{"formula": "monoclinic indium gallium zinc oxide (InGaZnO₄)", "sg": "P2/m, #10", "case": "substitutional W on the In site (W_In), Ga and Zn ordered in rows, charge +3, on the In site with 6 O at 2.15 to 2.21 Å, atom: O with 1 W at 1.87 Å, 1 Zn at 2.15 Å and 2 In at 2.30 to 2.48 Å, 1.9 Å from the defect", "xc": "HSE06 ΔSCF on r²SCAN geometries", "remark": "such values missed their lab check", "core-level O 1s binding-energy shift (relative to the same site in the perfect crystal) [eV]": 1.68, "core-level O 1s binding-energy shift (relative to the mean over O's sites in the perfect crystal) [eV]": 1.44}